First-principles data

crystal & symmetry & case & functional & result \\
\hline
FeCo2Ge4 & C2/m & +1.6% biaxial strain in the (001) plane & GGA-PBEsol & longest Ge–X distance (X = first-shell neighbor) 2.448 Å; strain perpendicular to the (001) plane -1.163 % \\
TaGeW2Si2 & Amm2 & at 10 GPa & r²SCAN & longest Ge–X distance (X = first-shell neighbor) 3.311 Å; volume change -4.367 % \\